| Formula | Case | Method | Remark | Result |
|---|---|---|---|---|
| corundum (Al₂O₃) | C at the Al position, charge 0, spin 1/2, about C3 symmetry, nucleus: Al with 6 O at 1.83 to 1.97 Å, 2.95 Å from the atom with the most spin, mean of 3 alike | HSE06 | - | quadrupole coupling eQVzz/h of ²⁷Al 5.59 MHz; field-gradient asymmetry η 0.46; net spin on the atom (in its Voronoi cell) 0.003 electrons; net s spin on the atom (in its PAW sphere) 0.001 electrons; net p spin on the atom (in its PAW sphere) 0.001 electrons; net d spin on the atom (in its PAW sphere) 0.001 electrons |
| AlN | Al-on-N antisite defect, charge +3, spin 1/2, about C1 symmetry, nucleus: Al with 3 N at 1.83 to 1.87 Å and 1 Al at 2.54 Å, 2.54 Å from the atom with the most spin | r2SCAN on HSE06 geometries | this charge is never the stable one | quadrupole coupling eQVzz/h of ²⁷Al 13.5 MHz; net spin on the atom (in its Voronoi cell) 0.102 electrons |